Computed values

| crystal | space group | system | theory | result | lab value |
|---|---|---|---|---|---|
| NaHf2N3 | Immm | - | r2SCAN | volume 11.9 Å³/atom | - |
| Th$_{2}$COF$_{2}$ | R3m | - | HSE06 | computed least direct gap 3.26 eV; density 9.16 g/cm³; energy above competing phases -20 meV/atom | - |
| Sc$_{2}$(CN$_{2}$)$_{3}$ | C2/m | - | HSE06 | computed band gap 3.60 eV | - |
| HfZrBI$_{2}$ | P3m1 | - | optB86b-vdW | energy of formation -0.87 eV/atom | - |
| Tl2InTaS4 | I-42m | - | r2SCAN+rVV10 | density 6.26 g/cm³; energy above competing phases 126 meV/atom; cohesive energy 4.24 eV/atom | - |
| Ti2SeS2 | C2/m | - | r2SCAN | density 4.27 g/cm³; cohesive energy 5.08 eV/atom; states at Fermi level 0.489 per eV per atom | - |
| La3Ga | Pm-3m | - | PBEsol | net moment 0.00 μB/atom | - |
| KNa$_{2}$BN$_{2}$ | I4/mmm | - | phonons at Γ and the response to a field (r2SCAN) | static permittivity, as AMSET was given it 8.9; polar phonon's effective energy 35 meV | - |
| Sc2Ti3C5 | R-3m | - | r2SCAN | volume 11.1 Å³/atom | - |
| Ga6S7 | P3m1 | - | r2SCAN | computed band gap 1.28 eV | - |
| KNa(IO$_{3}$)$_{2}$ | P2$_{1}$ | - | r2SCAN | net moment 0.00 μB/atom | - |
| AgHgTeBr | Pbam | - | r2SCAN+rVV10 | net moment 0.00 μB/atom | - |
| LaAgTa$_{4}$O$_{12}$ | Amm2 | - | HSE06 | computed band gap with spin-orbit coupling 3.26 eV | - |
| InGeHSe$_{4}$ | P2 | element: Se | r2SCAN | mean screening shift of Se 3d5/2 0.54 eV | - |
| KNiIO$_{6}$ | P312 | - | r2SCAN+U | density 4.13 g/cm³; energy above competing phases 10 meV/atom | - |
| rock-salt YSb | Fm-3m | - | r2SCAN+rVV10 | density 5.92 g/cm³; energy above competing phases -293 meV/atom; cohesive energy 4.97 eV/atom; states at Fermi level 0.11 per eV per atom | density 5.97 g/cm³ (298 K), cohesive energy 4.72 eV per atom (heats of formation) |